Computed values

At the r2SCAN ΔSCF on r2SCAN+rVV10 geometries level, an N atom (bonded to 2 C, and to Si of the surface) of intact adsorbed imidazole on dried amorphous SiO2 surface with strained, exposed Si and a free OH density of 1.4 nm⁻² (adsorbed at a surface density of 0.69 × 10¹⁴ per cm²) (remark: not checked against measurements; one small patch, and a learned potential made the glass; the surface is metastable, as it has a lower form) shows a core-level N 1s binding-energy shift (relative to N bonded to 2 C in gaseous imidazole) of 2.69 eV, an initial-state part of the N 1s shift (relative to N bonded to 2 C in gaseous imidazole) of 3.62 eV and a final-state (screening) part of the N 1s shift (relative to N bonded to 2 C in gaseous imidazole) of -0.93 eV.

At the HSE06 ΔSCF on r2SCAN geometries level, the Au_{Si} defect in β-Si3N4 (charge -1, atom: N with 2 Si at 1.65 Å and 1 Au at 2.22 Å, 2.2 Å from the defect) (remark: such values missed their lab check; the ground state's spin is unsure) shows a N 1s XPS chemical shift vs. the equivalent site in the defect-free crystal of -2.34 eV and a N 1s core-level shift with respect to the site-averaged pristine bulk value of -2.24 eV.